Task: estimate the PBEsol result for tetragonal TaNbPd3 (P4mm) (using the TaNbNi3 cell parameters).
Answer: density of states within about 0.2 eV of the Fermi energy 0.661 states/eV per atom

Task: estimate the BEEF-vdW result for trigonal Nb2Co4Pt3 (P-3m1).
Answer: density of states within about 0.2 eV of the Fermi energy 1.184 states/eV per atom, degree of spin polarisation around E_F -48.59 % and maximum spin magnetic moment on a single atom 1.438 μ_B

Q: What does PBEsol give for tetragonal IrCo4Al5 (P4/mmm)?
A: The density of states within about 0.2 eV of the Fermi energy is 0.439 states/eV per atom, the G_VRH is 121.0 GPa, the Young's modulus (Voigt–Reuss–Hill average) is 303.1 GPa, the C11 is 318.7 GPa, the C12 is 158.8 GPa and the C13 is 134.5 GPa.

Task: estimate the TPSS result for rhombohedral TaMoCN (R-3m).
Answer: density of states within about 0.2 eV of the Fermi energy 0.384 states/eV per atom

Q: What does HSE06 give for hexagonal La6InGa (P-6m2)?
A: The density of states within about 0.2 eV of the Fermi energy is 0.922 states/eV per atom.

Task: estimate the r2SCAN result for monoclinic Ca2CoAlO6 (C2/m) (using the Ca2IrAlO6 cell parameters).
Answer: density of states within about 0.2 eV of the Fermi energy 0.369 states/eV per atom, degree of spin polarisation around E_F -99.73 % and maximum spin magnetic moment on a single atom 1.225 μ_B

Task: estimate the BEEF-vdW result for hexagonal HgCu5 (P-62m).
Answer: density of states within about 0.2 eV of the Fermi energy 0.295 states/eV per atom

Q: What does AM05 give for hexagonal V4C2InSn (P-6m2) (remark: doubtful: the average over energy may be far from the value at the Fermi level itself, and can even change the other way)?
A: The density of states within about 0.2 eV of the Fermi energy is 0.761 states/eV per atom.

Q: What does optB88-vdW give for HfZr2O (C2) (at 6 GPa)?
A: The density of states within about 0.2 eV of the Fermi energy is 0.640 states/eV per atom.

Task: estimate the HSE06 result for rhombohedral Fe4ZnGa3 (R-3m) (uniaxial strain ε = -2.4% along [1-100]).
Answer: density of states within about 0.2 eV of the Fermi energy 0.243 states/eV per atom, degree of spin polarisation around E_F -24.41 % and maximum spin magnetic moment on a single atom 2.670 μ_B

Task: estimate the r2SCAN+rVV10 result for rhombohedral Ti2W3 (R-3m).
Answer: density of states within about 0.2 eV of the Fermi energy 1.072 states/eV per atom

Task: estimate the PBEsol result for monoclinic IrNiCu3Al5 (Cm) (strained +1.5% in shear between [100] and [010]).
Answer: density of states within about 0.2 eV of the Fermi energy 0.313 states/eV per atom, energy difference ΔE with respect to the unstrained lattice 0.761 meV/atom and shear component of the stress tensor 1.181 GPa

Task: estimate the r2SCAN result for orthorhombic PdSn3 (Pmmn) (biaxially strained by +1% in the (001) plane) (remark: doubtful: the k-mesh, or the interpolation on it, may be too coarse).
Answer: density of states within about 0.2 eV of the Fermi energy 0.440 states/eV per atom

Task: estimate the WC result for CoSn2 (I4/mcm) (+1.6% biaxial strain in the (100) plane, other dimensions held).
Answer: density of states within about 0.2 eV of the Fermi energy 0.558 states/eV per atom

Task: estimate the r2SCAN result for trigonal RuNi3Cu2 (P3m1).
Answer: density of states within about 0.2 eV of the Fermi energy 0.985 states/eV per atom, degree of spin polarisation around E_F -37.50 % and maximum spin magnetic moment on a single atom 0.772 μ_B

Task: estimate the LDA result for cubic ScCo2 (Fd-3m) (nonmagnetic calculation).
Answer: density of states within about 0.2 eV of the Fermi energy 1.233 states/eV per atom